Simulation summary

sapphire (alumina), tellurium-on-oxygen substitution (Te(O)), net spin 0 μB at charge 0 and 1 μB at charge -1 by HISS + one-dimensional multiphonon theory with HSE06 coupling (remark: one charge is never the lowest (negative U); one vibration describes it poorly; from an extrapolated curve; such values missed their lab check badly, and real capture can be far faster) -> direct multiphonon electron capture cross-section at 300 K, charge state 0 7.7e-23 cm²
InGaAs2, Ga primary knock-on atom (PKA), CuAu-ordered zinc blende structure, bonded to 4 As, 144-atom cell at 0 K, kicked about 3° off [001], 55° from pointing at a bonded neighbour, on a line that passes 1.9 Å from the As atom 4.6 Å ahead, one trajectory after a recoil of 14.3 eV by r2SCAN molecular dynamics -> excess potential energy over the defect-free crystal at t = 652.35 fs 8.43 eV
4H-silicon carbide, chlorine–phosphorus defect pair (Cl(C)–P(Si)), 4H polytype, charge +1, spin 1/2, on the hexagonal site of C and the hexagonal site of Si, about Cs symmetry, nucleus: C with 4 Si at 1.88 to 1.90 Å, 4.4 Å from the atom with the most spin by DFT-HSE06 -> ¹³C isotropic hyperfine parameter a_iso 23.6 MHz, anisotropic ¹³C HFC A_aniso (A∥ = A_iso + 2A_aniso) 1.45 MHz, Voronoi spin population of the atom 0.015 electrons, integrated s spin density inside the atomic PAW sphere 0.003 electrons, atomic p spin population ρ_p (PAW sphere) 0.008 electrons
monoclinic zirconia (P21/c, No. 14), silicon–strontium defect pair (Si(Zr)–Sr(Zr)), charge -1, spin 1/2, about C1 symmetry, nucleus: Zr with 7 O at 2.03 to 2.24 Å, 2.21 Å from the atom with the most spin by r2SCAN on HSE06 geometries (remark: this charge is never the stable one; the isotropic part lacks core polarization; in a test radical the isotropic part was over 25% off the all-electron value) -> ⁹¹Zr anisotropic hyperfine coupling constant b (A∥ = a + 2b) 0.48 MHz
Cl-terminated Si0.5Ge0.5(100)-(2×1) (one Cl per dimer atom) after adsorption of 13.1 O atoms/nm², removal of one surface atom as SiCl(g), 1.23 nm² cell by HSE06//r2SCAN+rVV10 (remark: not checked against measurements; a rebuilt layer, which a real surface needn't reach; an upper bound; one random arrangement of the alloy) -> E_removal (easiest site found, any ligands from the surface) 6.19 eV
Ta (Im-3m), randomly placed I atoms on Ta sites, 6.0 per 100 lattice sites by DFT-PBEsol -> RMS atomic displacement from lattice sites 0.07 Å, largest eigenvalue of the strain tensor relative to the volume-matched perfect crystal, in any cell, accurate to within 2 points 0.3 %
clean Pt(111), surface Pt atom (bonded to 9 Pt, and to S of the adsorbate; 0.1 Å above the adsorbate-free surface's top heavy atom) beside intact adsorbed EtSH, coverage 0.94 per nm² by PBEsol ΔSCF on r2SCAN+rVV10 geometries (remark: its lab check passed, but had no case like this) -> E_B(Pt 4f7/2) (E_F = 0, calibrated to one experimental line) 71.49 eV, Pt 4f7/2 relative binding energy (substrate line set to zero) 0.42 eV
a bilayer of ZrSSe (S-Zr-Se from the bottom) on ZrS2 in AbC AbC stacking, sites lettered from the bottom, anions in capitals, strained to a common lattice by optB86b-vdW (remark: not checked against measurements) -> vacuum-aligned VBM (upper-side vacuum) -5.906 eV, conduction band edge with respect to the vacuum level above the slab -5.457 eV